Crystal	Space group	System	Functional	Remark	Result
short-circuited RuO2(110)/P4mm-BaTiO3(001)/RuO2(110) heterostructure with O-terminated RuO2 at both interfaces	-	11 cation planes thick, ending in BaO, rutile RuO2 strained to fit the film, single domain, polarity named as it started, planes counted from the interface that the polarization points away from	r²SCAN+rVV10	not checked against measurements; the film didn't stay uniform, so its phase and any polarization are only the starting ones; an interface reacted	local density of states at the Fermi energy in cation plane 1 0.025 per eV per cation; local density of states at the Fermi energy in cation plane 2 0.0035 per eV per cation; local density of states at the Fermi energy in cation plane 3 0.00015 per eV per cation; local density of states at the Fermi energy in cation plane 4 0.00012 per eV per cation; local density of states at the Fermi energy in cation plane 5 2.7e-06 per eV per cation; local density of states at the Fermi energy in cation plane 6 1.6e-05 per eV per cation
hydroxylated α-Al2O3(0001) surface with 15.3 nm⁻² of bridging OH	-	reaction O-H* + O-Zr(NEtMe)3* → (O)2Zr(NEtMe)2* + HNEtMe (later ligand exchange; following O-H* + Zr(NEtMe)4 → O-Zr(NEtMe)3* + HNEtMe; the grafted Zr is bonded to one O and two OH of the surface), slab area 1.37 nm² per cell	r²SCAN+rVV10	this method missed its lab check on barriers	activation energy E_a 0.04 eV; E(TS) − E(adsorbed products) 0.27 eV
Ga/Y co-doped rocksalt AlN with 4.17% Ga and 4.17% Y on the cation sites	-	no applied stress, one SQS realization with cell contents Al44Ga2Y2N48	HSE06 on r²SCAN+rVV10 geometries	not checked against measurements	ΔE_v relative to wurtzite (anion alignment) 0.86 eV; ΔE_c relative to wurtzite (anion-aligned) 0.70 eV
CH4 on the clean TiO2-terminated tetragonal SrTiO3(001) surface	-	molecularly adsorbed at 0.83 per nm²	ωB97M-V//r²SCAN+rVV10	the real surface's reconstruction is left out	binding energy to the surface (negative if bound) -0.26 eV
single Pb atom on S-deficient freestanding monolayer 1T-SnS2, one S atom removed from the top surface	-	-	rev-vdW-DF2 on r²SCAN+rVV10 geometries	not checked against measurements	top-to-bottom penetration barrier (E_b) from the as-landed adsorbed state 1.57 eV; E_a for penetration of the sheet from below, from the landing site 1.65 eV
Ge4SeS3	P-1	interstitial B, an ordered alloy	r²SCAN+rVV10 with HSE06 band edges	a lower state may be missing; a charge may not be stable	charge-state transition level (3+/2+) referenced to the VBM 0.34 eV; charge-state transition level (3+/2+) under the CBM 1.27 eV; charge-state transition level (2+/1+) referenced to the VBM 0.36 eV; charge-state transition level (2+/1+) under the CBM 1.25 eV
the reaction Mo(N(CH3)2)4(g) + 2 SiH3CH3(g) → MoSi2(s) + 4 CH3NCH2(g) + 4 H2(g) + 2 CH4(g)	-	-	RPBE//rev-vdW-DF2	this method missed its lab check, putting depositions too far uphill	ZPE-uncorrected reaction energy (electronic energies only) 0.30 eV; reaction free energy at 200 °C with each gas at 1 bar -4.68 eV; reaction free energy at 300 °C with each gas at 1 bar -5.58 eV; reaction free energy at 400 °C with each gas at 1 bar -6.49 eV
HfO2:Sc (Pca2₁, 6.25% cation-site substitution, 1.56% of O sites vacant for charge balance)	-	(001) thin film, +3% epitaxial strain, one Hf30Sc2O63 SQS supercell, lowest unconstrained path found for ferroelectric switching of 32 f.u.	HSE06 on r²SCAN+rVV10 geometries	-	calculated bandgap (at the transition state) 5.2 eV
amorphous oxide of In and Ga in the atomic ratio 2:1	-	Ga atom (bonded to 5 O at 1.90 to 2.10 Å), undefected host, quenched structure no. 5	LAK on r²SCAN geometries	such values missed their lab check; a learned potential made the glass	nuclear quadrupole coupling constant C_Q of ⁷¹Ga 10.7 MHz
clean GaN(10-10) surface	-	ordered monolayer of the phosphonic acid C11H25O3P (R-PO(OH)2 → RPO3H* + H*, R = undecyl, H* on a surface anion)	r²SCAN+rVV10 on rev-vdW-DF2 geometries	not checked against measurements; a small difference, which magnifies errors; at one density or more, protons moved, so the layer isn't quite the equation's product	reaction energy per additional molecule as coverage goes from 2.43 to 3.04 nm⁻² (negative if favourable) -6.7 eV; reaction energy per additional molecule as coverage goes from 3.04 to 4.06 nm⁻² (negative if favourable) -2.7 eV
surface dissociation step CN(ad) → C(ad) + N(ad) on Ti5Si3(0001), Si/Ti termination	-	-	harmonic transition-state theory on optB88-vdW//rev-vdW-DF2	the same calculation in rev-vdW-DF2 missed its lab check on barriers; the program warned about an electronic state; an adsorbed atom has sunk below the surface	log10 of the reverse rate constant in s⁻¹ at 300 °C, per site at unit coverages -45.8
the reaction MoO2Cl2* → MoOCl2* + O* on Si-terminated Mo3Si(110) precovered with 14.8 H per nm²	-	1.35 nm² cell	rev-vdW-DF2	the layer rearranges into a higher form than its reference, and a lower one may exist; a lower path, on which other bonds change too, may exist	transition-state Mo–O bond length for the bond being broken 2.68 Å; magnitude of the TS imaginary frequency with the slab atoms held fixed 186 1/cm; net Bader charge on the adsorbate in the activated complex -2.61 e; ZPE difference between transition state and initial state -0.03 eV
amorphous oxide of Ga and Zn in the atomic ratio 5:1	-	O atom (bonded to 3 Ga; 2.69 Å from the defect) at an O vacancy (charge +2; the missing O was bonded to 2 Ga and 1 Zn; nearest metals Zn at 2.1 Å, Ga at 2.4 Å, Ga at 2.6 Å, Ga at 2.9 Å and Ga at 3.2 Å)	LAK on r²SCAN geometries	such values missed their lab check; a learned potential made the glass	¹⁷O quadrupole coupling C_Q (eQV_zz/h) 6.29 MHz
diamond cubic Si	Fd-3m	Au on Si's site next to interstitial vanadium (V, which isn't a vacancy), net spin 2 μB at charge 0 and 3 μB at charge -1	HSE06 + one-dimensional multiphonon theory	from an extrapolated curve; other routes probably dominate; such values missed their lab check badly, and real capture can be far faster	direct multiphonon electron capture cross-section at 300 K, charge state 0 4.4e-18 cm²; direct multiphonon electron capture cross-section at 150 K, charge state 0 3.9e-19 cm²; direct multiphonon electron capture cross-section at 450 K, charge state 0 1.6e-17 cm²; electron trapping coefficient at 300 K via direct multiphonon emission, trap charge state 0 prior to capture 9e-11 cm³/s; apparent activation energy for thermally activated electron capture, from σ_n(T) near 300 K, capture at charge 0 0.09 eV
Zn2SnO4 (P4122) with Zr at 1.5×10²¹ cm⁻³ on 12.5% of Sn sites	-	neutral dopants arranged periodically, fixed undoped r2SCAN cell, without spin-orbit interaction	TASK on r²SCAN geometries	the same calculation in HSE06 missed its lab check	calculated Δ(E_C − E_V) on doping for the host-like band edges 0.189 eV
gaseous BHMe2	-	name: dimethylborane	binary-encounter-Bethe (BEB) theory on G0W0 levels//ωB97X-D3(BJ)	not checked against measurements	electron-impact total ionization cross section (TICS) at 100 eV 8.49 Å²; electron-impact total ionization cross section (TICS) at 200 eV 6.60 Å²; electron-impact total ionization cross section (TICS) at 500 eV 3.80 Å²; electron-impact total ionization cross section (TICS) at 1000 eV 2.29 Å²